At the PBE+D2 level, a (10-10)-oriented surface of trigonal MoCrC<sub>2</sub> [P-3m1] (t<sub>film</sub> = 4.9 Å) (remark: doubtful) shows a DOS within ~0.2 eV of E<sub>F</sub> of 0.866 states/eV per atom.
According to DFT-PBE, a (001)-oriented surface of delta-hafnium(III) nitride (t<sub>film</sub> = 11.2 Å) has a DOS within ~0.2 eV of E<sub>F</sub> of 0.316 states/eV per atom.
According to DFT-PBE, a (10-10)-oriented surface of C14 TaCo<sub>2</sub> [P6<sub>3</sub>/mmc] (t<sub>film</sub> = 8.3 Å) has a DOS within ~0.2 eV of E<sub>F</sub> of 1.480 states/eV per atom, a DOS spin polarization near E<sub>F</sub> of -2.86 % and a largest single-site spin moment (m<sub>max</sub>) of 0.821 Bohr magnetons.
According to DFT-PBEsol, a (010)-oriented surface of orthorhombic RuRhCoAl<sub>3</sub> [Amm2] (t<sub>film</sub> = 4.1 Å) has a DOS within ~0.2 eV of E<sub>F</sub> of 1.106 states/eV per atom.
According to DFT (LDA), trigonal CoSO [P3m1] has a DOS within ~0.2 eV of E<sub>F</sub> of 0.982 states/eV per atom and a ⟨v<sub>F</sub>⟩ of 1.938 10⁵ m/s.
At the DFT (LDA) level, a (110)-oriented surface of purple gold (AuAl<sub>2</sub>) (t<sub>film</sub> = 10.7 Å) (remark: doubtful) shows a DOS within ~0.2 eV of E<sub>F</sub> of 0.349 states/eV per atom.
According to DFT-PBE, a (100)-oriented surface of epsilon-AuSn<sub>2</sub> (t<sub>film</sub> = 6.9 Å) has a DOS within ~0.2 eV of E<sub>F</sub> of 0.477 states/eV per atom.
At the DFT-PBE level, the (100) surface of orthorhombic PtSi [Pnma] (5.7 Å film) shows a DOS within ~0.2 eV of E<sub>F</sub> of 0.569 states/eV per atom.
At the DFT (LDA) level, a (110) film of Au5Ag (about 8 Å thick ({210} on the underlying cubic axes), with Ni for the outermost Au) (remark: doubtful) shows a DOS within ~0.2 eV of E<sub>F</sub> of 0.937 states/eV per atom and a DOS spin polarization near E<sub>F</sub> of -62.93 %.
According to DFT-PBEsol, rhombohedral ReRu [R-3m] has a DOS within ~0.2 eV of E<sub>F</sub> of 0.978 states/eV per atom and a ⟨v<sub>F</sub>⟩ of 5.626 10⁵ m/s.
At the DFT-PBEsol level, a (0001)-oriented surface of trigonal Co<sub>2</sub>AlSi<sub>2</sub> [P-3m1] (t<sub>film</sub> = 4.6 Å) (remark: doubtful) shows a DOS within ~0.2 eV of E<sub>F</sub> of 0.317 states/eV per atom.
According to DFT-PBE, anti-CdI2-type ditantalum carbide has a DOS within ~0.2 eV of E<sub>F</sub> of 0.228 states/eV per atom and a ⟨v<sub>F</sub>⟩ of 4.641 10⁵ m/s.
At the DFT (LDA) level, a (100)-oriented surface of ε-Ag<sub>3</sub>Sn [Pmmn] (t<sub>film</sub> = 7.2 Å) shows a DOS within ~0.2 eV of E<sub>F</sub> of 0.299 states/eV per atom.
According to DFT-PBE, cubic LuAuSn [F-43m] has a DOS within ~0.2 eV of E<sub>F</sub> of 0.082 states/eV per atom.
At the DFT-PBEsol level, tetragonal W<sub>2</sub>Mo [I4/mmm] shows a DOS within ~0.2 eV of E<sub>F</sub> of 0.518 states/eV per atom.
At the DFT (LDA) level, the (100) surface of WTiO4 [Pmma] (5.9 Å film) shows a DOS within ~0.2 eV of E<sub>F</sub> of 0.183 states/eV per atom.
According to DFT-PBE, trigonal InTiAs<sub>2</sub> [P3m1] has a DOS within ~0.2 eV of E<sub>F</sub> of 0.686 states/eV per atom and a largest single-site spin moment (m<sub>max</sub>) of 0.583 Bohr magnetons.
According to DFT-PBE, a (110) film of tungsten(IV) oxide (ca. 10 Å thick) has a DOS within ~0.2 eV of E<sub>F</sub> of 0.357 states/eV per atom.
At the DFT-PBEsol level, the (11-20) surface of FeCo2 [P-3m1] (6.2 Å film) (remark: doubtful) shows a DOS within ~0.2 eV of E<sub>F</sub> of 1.106 states/eV per atom.
At the DFT-PBEsol level, orthorhombic AgInSn [Amm2] (remark: doubtful) shows a DOS within ~0.2 eV of E<sub>F</sub> of 0.356 states/eV per atom.
At the LDA (VWN) level, a sheet of 2H-vanadium(IV) sulfide [P6<sub>3</sub>/mmc] (4 ML) shows a DOS within ~0.2 eV of E<sub>F</sub> of 0.980 states/eV per atom and a largest single-site spin moment (m<sub>max</sub>) of 0.000 Bohr magnetons.
At the WC level, a (111)-oriented surface of fcc elemental tin (t<sub>film</sub> = 5.6 Å) shows a DOS within ~0.2 eV of E<sub>F</sub> of 0.413 states/eV per atom.
At the rVV10 level, a sheet of trigonal titanium disulphide [P-3m1] (5 ML) shows a DOS within ~0.2 eV of E<sub>F</sub> of 0.165 states/eV per atom.
At the PW91 level, a (100)-oriented surface of FeB-type titanium monosilicide [Pnma] (t<sub>film</sub> = 6.5 Å) (remark: doubtful) shows a DOS within ~0.2 eV of E<sub>F</sub> of 0.571 states/eV per atom.